Simulation summary

| crystal | symmetry | case | theory | remark | result |
|---|---|---|---|---|---|
| wurtzite gallium nitride | P6$_3$mc, no. 186 | nitrogen-site vacancy (V$_{\mathrm{N}}$), charge +2, spin 1/2, about C3v symmetry, nucleus: Ga with 3 N at 1.88 Å, 3.58 Å from the atom with the most spin | PBEsol on HSE06 geometries | this charge is never the stable one | quadrupole coupling eQVzz/h of ⁶⁹Ga 89.5 MHz; net spin on the atom (in its Voronoi cell) 0.109 electrons |
| IGZO (InGaZnO$_4$) | P2/m, no. 10 | substitutional sulfur impurity at the oxygen site (S$_{\mathrm{O}}$), Ga and Zn ordered in rows, charge +1, spin 1/2, on the O site with 2 Ga and 2 Zn at a mean 2.03 Å, about Cs symmetry, nucleus: Ga with 3 O at 1.82 to 1.89 Å and 1 S at 2.25 Å, 2.25 Å from the atom with the most spin, mean of 2 alike | DD-PBE0 on HSE06 geometries | this charge is never the stable one; the sign means little, as η is near 1 | quadrupole coupling eQVzz/h of ⁶⁹Ga -29.0 MHz |